Calculated properties

At the ωB97X-D3(BJ) level, the gas-phase oxidative addition Rh(acac)(cod) + SiH2Cl2 → Rh(SiH2Cl)(acac)(cod)Cl (acac: acetylacetonate, cod: 1,5-cyclooctadiene) shows a Rh partial charge in the first reactant (Hirshfeld scheme) of 0.34 e, a d(Si–Cl) of the reacting bond in the second reactant of 2.04 Å, a MBO(Si–Cl) for the reacting bond in the second reactant of 1.18 and a q_Hirshfeld(Si) in reactant 2 of 0.35 e. At the ωB97X-D3(BJ) level, the reactant complex of the gas-phase protolysis MnCp2 + CH3CH2OH → Mn(CH3CH2O)Cp + CpH (sextet) shows a H–C distance (bond formed in the reaction) of 2.35 Å and a Mayer bond order of the H–C bond formed in the reaction of 0.05. At the HSE06 on r2SCAN geometries level, an O atom (bonded to 2 Ga and 2 Zn at 1.88 to 2.26 Å) in non-crystalline Ga-Zn oxide of metal composition Ga:Zn = 1:1 (defect-free, melt-quenched sample 5) (remark: such values missed their lab check; a learned potential made the glass) shows a ¹⁷O quadrupolar coupling constant C_Q of 4.31 MHz. According to RPBE//rev-vdW-DF2, CH3I adsorbed on the Al-terminated NiAl(100) surface (remark: the same calculation in rev-vdW-DF2 missed its lab check) has an adsorption energy (negative values indicate binding) of -0.22 eV and an E_f [CH4(g)/HI(g)/H2(g) reference] of 0.51 eV. At the r2SCAN+rVV10 level, the reaction O-InMe2* + MeNH2 → O-InMe(NHMe)* + CH4 (co-reactant's ligand exchange; following O-H* + InMe3 → O-InMe2* + CH4; the grafted In is bonded to one O and one OH of the surface) on α-cristobalite SiO2(101) with a single-silanol surface concentration of 4.9 × 10¹⁴ cm⁻² (simulation cell of area 1.63 nm²) shows a theoretical initial band gap Eg of the thin slab with its surface states of 5.18 eV and a theoretical HOMO–LUMO gap of the thin slab at the TS (including surface states) of 5.21 eV. According to HSE06 ΔSCF on r2SCAN geometries, the nearest metal to an H on metal at an O vacancy holding one H (charge -1; with two electrons trapped on metals) in amorphous Ga-Zn oxide (Ga:Zn = 1:2) (remark: not checked against measurements; a learned potential made the glass; some sites may ionize in a larger cell; some sites include a lasting rearrangement of the glass; most sites are probably less stable than at charge +1) has a site-to-site variation (1σ) in the Ga 2p core-level shift across the 10 sites where the atom in question is Ga of 0.42 eV and a site-to-site variation (1σ) in the Zn 2p core-level shift across the 13 sites where the atom in question is Zn of 0.18 eV. At the transition-state theory on RPBE//r2SCAN+rVV10 level, the reaction SiH3CH3(g) + H* → SiH2CH3* + H2(g) (exchange with a surface group; the two bonds swap partners) at a surface Sn atom next to Ge on H/Ge(001)-(2×1) (surface supercell of 2.56 nm²) (remark: not checked against measurements; a lower path may exist) shows a log10 of the rate in s⁻¹ per unoccupied site for gas-phase reactant at 1 Torr crossing the barrier at 300 °C of -17.9, a log10 of the rate in s⁻¹ per unoccupied site for gas-phase reactant at 1 Torr crossing the barrier at 400 °C of -14.8 and a log10 of the rate in s⁻¹ per unoccupied site for gas-phase reactant at 1 Torr crossing the barrier at 500 °C of -12.5. At the rev-vdW-DF2 level, adsorbed SiH2Cl on the Ni-terminated δ-phase Ni2Si(100) slab (lattice parameters b < a < c) with a preadsorbed CH2CHCH2 coverage of 2.9 nm⁻² (A = 1.05 nm²) (remark: this method missed its lab check on clean surfaces; the layer rearranges into a higher form than its reference, and a lower one may exist) shows an E_f [SiH4(g)/HCl(g)/H2(g) reference] of -2.02 eV and a ΔΔE_ads vs. clean surface (positive = weaker binding) of 0.68 eV. At the rev-vdW-DF2 level, the band of the twist of CH2 bonded to C and Ru (mixed with the rock of CH2 bonded to C and Ru; the higher in wavenumber of 2 such; one mode per cell) at the reacting site after the step Ru(dmbd)(CO)3 → Ru(dmbd)(CO)2* + CO* (dmbd = 2,3-dimethylbutadiene) on pristine Mo(110) (simulation cell of 1.1 nm²) (remark: such values missed their lab check in r2SCAN+rVV10; the product may have lower forms) shows a ν̃_harm of 775 cm-1. At the DFT-r2SCAN level, t-phase Hf0.5Zr0.5O2 (P42/nmc) with 12.5% Eu (cation-site basis) and 3.12% compensating O vacancies (O-site basis) (fully relaxed Hf14Zr14Eu4O62 supercell, one special quasi-random structure) (remark: not checked against measurements; the tetragonal cell is distorted, and is tetragonal only on average; nearer to cubic than to tetragonal) shows a smallest pseudocubic lattice constant of 5.141 Å, a bpc (apc ≤ bpc ≤ cpc) of 5.156 Å and a max(apc, bpc, cpc) of 5.159 Å. According to HSE06 on r2SCAN geometries, an O atom (bonded to 3 In and 1 Zn; 3.42 Å from the defect) at an O vacancy (charge +2; the missing O was bonded to 1 In and 2 Ga; nearest metals Ga at 2.0 Å, In at 2.1 Å, In at 2.8 Å, Ga at 3.0 Å and Ga at 3.1 Å) in amorphous InGaZnO4 (cooled at 270 K/ps) (remark: such values missed their lab check; a learned potential made the glass) has a ¹⁷O quadrupolar coupling constant C_Q of -1.11 MHz. At the binary-encounter-Bethe (BEB) theory on G0W0 levels//ωB97X-D3(BJ) level, gaseous BMe(OH) (name: hydroxo(methyl)boron) (remark: this method missed its lab check) shows a peak electron-impact TICS of 7.16 Å². According to r2SCAN ΔSCF on r2SCAN+rVV10 geometries, a Cl atom (bonded to Mo) of intact adsorbed MoCl5 on bare Si(100), with buckled dimers (p(2×2)) (coverage 0.85 per nm²) (remark: not checked against measurements; may be in another magnetic state; at best metastable, as a reacted form is lower) has a Cl 2p3/2 binding-energy shift excluding final-state relaxation, relative to Cl bound to H in gaseous HCl of 0.01 eV. At the DD-PBE0 on HSE06 geometries level, Hg_Zr in m-ZrO2 (charge -1, spin 1/2, about C1 symmetry, nucleus: Zr with 7 O at 2.06 to 2.29 Å, 2.11 Å from the atom with the most spin) (remark: this charge is never the stable one; the isotropic part is numerically unsure by about 3 MHz; the isotropic part lacks core polarization) shows an a_iso(⁹¹Zr) of 8.23 MHz. According to HSE06 on r2SCAN geometries, SrTiO3 in the cubic Pm-3m structure with 2.08% of the O atoms replaced by F (1.0×10²¹ cm⁻³) (without spin-orbit coupling, periodic arrangement of neutral dopant atoms, undoped bulk r2SCAN cell dimensions) (remark: not checked against measurements; forms that distort the whole host were lower) has a height of the Fermi level above the conduction band bottom of 0.174 eV. According to DFT-PBEsol, an Os adatom on Pt(111) (remark: the same calculation in r2SCAN+rVV10 missed its lab check on metal adatoms) has an Eb of the adatom relative to the free atom (negative = bound) of -5.976 eV. According to r2SCAN on HSE06 geometries, Ga_Al–V_Al in AlN (charge -2, spin 1/2, about Cs symmetry, nucleus: Al with 4 N at 1.86 to 1.90 Å, 1.86 Å from the atom with the most spin, mean of 2 alike) (remark: the isotropic part lacks core polarization) has an isotropic ²⁷Al HFCC of -28.9 MHz and a ²⁷Al dipolar hyperfine coupling b (A∥ = a_iso + 2b) of 0.99 MHz. According to harmonic transition-state theory on RPBE//rev-vdW-DF2, the reaction Ru(chd)(CO)3* → Ru(chd)(CO)2* + CO* on Al-terminated RuAl(100) precovered with 1.2 chd per nm² (1.61 nm² cell, chd: 1,3-cyclohexadiene) (remark: the saddle has no imaginary mode on a rigid slab; any barrier to entering the layer is left out; DFT didn't follow the whole path; may be too fast, as any rise to the separated fragments isn't counted) has a common logarithm of the reaction probability per surface collision from the gas phase at 300 °C, layer blocking not included of -22.6. At the rev-vdW-DF2 level, the elementary step SiH2I2* → SiH2I* + I* on Si-terminated MoSi2(112) (tetragonal phase) at an initial I* coverage of 5.6 nm⁻² (A = 1.24 nm²) (remark: this method missed its lab check on clean surfaces' barriers; the surface itself rearranges; the barrier may be far too high, as the path may not begin at the reactant's lowest pose; the layer rearranges into a higher form than its reference, and a lower one may exist; the search may have missed a lower arrangement of the layer) shows an activation energy from the adsorbed reactant of 1.25 eV. According to DFT-HSE06, a Ga vacancy with added H near the interface of amorphous HfO2 on amorphous InGaZnO4 (1.0 Å into the amorphous InGaZnO4 from interface 1) (remark: one site in one model; this method missed its lab check) has an A_iso(17O) of the atom with the highest spin population, q = +3 of -52.4 MHz. At the RPBE level, O at the bcc W Σ9 (221)[1-10] symmetric tilt GB (1 solute atom per 0.90 nm²) (remark: only its sign in r2SCAN was checked against measurements) shows a Rice-Wang change in cleavage work per impurity atom (negative when embrittling), impurity at its minimum-energy site on either cleaved surface of -2.01 eV. At the HSE06 on r2SCAN geometries level, an O atom (bonded to 3 In and 1 Ga; 2.56 Å from the defect) at an O vacancy holding one H (charge +1; as H on metal; the missing O was bonded to 4 In; nearest metals In at 2.2 Å, In at 2.2 Å, In at 2.5 Å, In at 2.6 Å and Ga at 3.6 Å) in non-crystalline In-Ga oxide of metal composition In:Ga = 2:1 (remark: such values missed their lab check; a learned potential made the glass; the sign means little, as η is near 1) shows a ¹⁷O quadrupolar coupling constant C_Q of 2.01 MHz. According to BEEF-vdW on rescaled rev-vdW-DF2 geometries, one molybdenum atom incorporated substitutionally on the tantalum sublattice 0.9 Å beneath the epsilon-TaN(10-11) surface terminated by nitrogen (remark: the same calculation in rev-vdW-DF2 missed its lab check on pure metals) has a substitution energy E_sub (Mo on the Ta site, elemental solid reference states) of 1.20 eV and an E_seg (vs. equivalent site 3.3 Å deep, negative when this site is preferred) of -0.03 eV. At the DFT-r2SCAN level, the V_Si–I complex in TiSi2 (space group Fddd, No. 70) (remark: not checked against measurements; the small cell strains the interstitial, raising its energy) shows a log10 of the vacancy-to-host-atom ratio at which half of the iodine is trapped at 100 °C of -63.0, a log10 of the vacancy-to-host-atom ratio at which half of the iodine is trapped at 400 °C of -35.0 and a log10 of the vacancy-to-host-atom ratio at which half of the iodine is trapped at 800 °C of -22.0. According to transition-state theory on HSE06-D3(BJ)//r2SCAN+rVV10, the etch step (*Ge)(*GeH)Ge(OH)2 + H2O(g) + H2O(g) → (*GeH)Ge(OH)3 + *GeH + H2O(g) (H2O breaking the Ge-Ge back bond, with a second H2O as the proton's relay; once the site has reacted with 1 H2O) on H/Ge(110) at a coverage of one H on every top-layer Ge atom (in-plane cell area of 1.36 nm²) (remark: r2SCAN+rVV10 missed its lab check on barriers) has a common logarithm of the rate coefficient in s⁻¹ for crossing the barrier from the adsorbed state at 25 °C of -4.0, a common logarithm of the rate coefficient in s⁻¹ for crossing the barrier from the adsorbed state at 250 °C of 3.2 and a common logarithm of the rate coefficient in s⁻¹ for crossing the barrier from the adsorbed state at 600 °C of 7.1. According to r2SCAN+rVV10//rev-vdW-DF2, the Co(CH2CHCH)(CO)3–H bond-breaking step Co(CH2CHCH2)(CO)3* → Co(CH2CHCH)(CO)3* + H* on Si-terminated CoSi2(111) with 5.4 CH3 nm⁻² preadsorbed (A = 1.49 nm²) (remark: the same calculation in rev-vdW-DF2 missed its lab check on clean surfaces' barriers; the surface itself rearranges; any barrier to entering the layer is left out) has an Ea,app (from the gas-phase reactant) of -0.47 eV. According to LC-ωPBE-D3(BJ)/SMD//B3LYP-D4 with no outer waters, the aqueous conversion of [Ru(C2H3O2)(OH)(H2O)4] (octahedral, singlet, ligand bound by 1 carboxyl O) to [Ru(C2H3O2)(OH)(H2O)3] (octahedral, singlet, ligand bound by 2 carboxyl O) (balanced by liquid water; ligand, in any protonation state: acetate) (remark: not checked against measurements) has a standard Gibbs free energy change at 25 °C of 11.7 kJ mol⁻¹. At the r2SCAN on r2SCAN+rVV10 geometries level, a surface Al atom (bonded to 8 Al, and to F of the adsorbate; 0.1 Å above the adsorbate-free surface's top heavy atom) beside the adsorbed product of the step WF5* → WF4* + F* (earlier: WF6 dissociates at its bond to F) on bare Al(111) surface (θ = 0.91 nm⁻²) (remark: not fully relaxed in its magnetic state; may be in another magnetic state; the product may have lower forms) shows a ground-state q_Bader(Al) of 0.65 e and a Bader charge on core-ionised Al, counting the hole's positive charge of -0.76 e. According to PBE0-D3(BJ)/SMD//B3LYP-D4, Si-N cleavage by F⁻(aq) + NH4⁺(aq) in Si(NHSiH3)(OH)2-NHSiH3 (SiN cluster model) (associative route in 1 M pre-associated etchant with 3 extra explicit solvent waters) (remark: this method missed its lab check) has a Gibbs energy change ΔG for forming the prereaction complex from the separated reactants at 25 °C of 13.6 kJ mol⁻¹, an activation free energy from the separated reactants to the first transition state (Si–F bond formation) at 25 °C of 47.7 kJ mol⁻¹, a relative free energy ΔG of the adduct IM1 at 25 °C (separated reactants taken as zero) of 31.2 kJ mol⁻¹, a ΔG of TS2 vs. separated reactants (H transfer, 25 °C) of 39.4 kJ mol⁻¹, a G(INT2, adduct) − G(separated reactants) at 25 °C of 24.0 kJ mol⁻¹ and a Gibbs free energy of TS3 (Si-N bond cleavage) relative to the separated reactants at 25 °C of 29.3 kJ mol⁻¹. At the HSE06 on r2SCAN+rVV10 geometries level, rock salt Al0.67Sc0.33N with Ca on 2.08% of the cation sites and Ti on 2.08% of the cation sites (stress-free, one quasi-random Al30Sc16TiCaN48 cell) (remark: this method missed its lab check) shows a theoretical E_gap (counting any defect levels) of 2.09 eV. According to HSE06//r2SCAN+rVV10, the reaction HCl(g) → Cl(surface) + 1/2 H2(g) on initially bare GaN(10-10), after adsorbing 8.1 Cl per nm² (0.99 nm² cell) (remark: not checked against measurements; a rebuilt layer, which a real surface needn't reach) has a cumulative average reaction energy up to this coverage, starting from zero of -0.45 eV. According to DFT-r2SCAN, Pca2₁ Hf0.5Zr0.5O2 with 6.25% Sn on the cation sites (0% biaxially strained (111) film, disorder represented by a single Hf15Zr15Sn2O64 SQS, concerted polarization flip, polar and spacer layers exchanging roles) (remark: not checked against measurements) has an energy of the switched state relative to the initial state, with the dopant sites unchanged of 0.1 meV per formula unit and a ferroelectric polarization Ps along c, half of the total reversal 2P_s of 49.5 μC/cm².